DFT results

## Ag6ZnSn2 (Immm), (110) surface, 5.7 Å film
hybrid DFT (HSE06) results
calculated band gap: 0.00 eV

## CuSn4 (1 0 0) surface (P4/nbm), 9.4 Å thick layer
hybrid DFT (HSE06) results
calculated band gap: 0.00 eV

## IrNb (1 0 1) surface (P4/mmm), 4.6 Å thick layer
r2SCAN+SOC results
calculated band gap: 0.00 eV
measured: bulk IrNb (phase not stated): band gap = 0 eV (a metal, no gap)

## Au2Pd8Te (C2/m)
r2SCAN+SOC results
calculated band gap: 0.00 eV

## Cd4Hg2S3Te3 (Cm)
PBE0 results
calculated band gap: 1.17 eV

## bismuth indate (11-20) surface (R3c), 8.8 Å thick layer
DFT (r2SCAN) results
calculated band gap: 2.64 eV

## AgCo4Se8 (0 0 1) surface (F-43m), 5.0 Å thick layer
hybrid DFT (HSE06) results
calculated band gap: 0.00 eV

## As4SiSnZn2 (1 0 0) surface (I-42m), 14.2 Å thick layer
optB88-vdW results
calculated band gap: 0.24 eV

## Hf2NiC (Cmcm), (110) surface, 16.4 Å film
DFT (r2SCAN) results
calculated band gap: 0.00 eV

## N5Ti6 (1 1 0) surface (C2/m), 8.5 Å thick layer
DFT (r2SCAN) results
calculated band gap: 0.00 eV

## Sr2PtIn6 (P-3m1), (0001) surface, 12.6 Å film
HISS+SOC results
calculated band gap: 0.00 eV

## Br4I2Rb2Te (1 0 1) surface (I4/m), 19.1 Å thick layer
DFT (PBEsol) results
calculated band gap: 1.73 eV